Simulation summary

ordered Hf0.5Zr0.5Se1.5Te0.5 (C2/m), neutral Hf antisite on the Zr site (next to 6 Se), 36-atom cell, from the pure elements by r²SCAN+D3(BJ) → E_form 0.10 eV